Calculated properties

## gas-phase dissociative electron attachment e⁻ + SeH(OtBu) → SeH⁻ + OtBu
ωB97M-V//ωB97X-D3(BJ) results
remark: not checked against measurements
thermochemical threshold energy at 0 K: 0.08 eV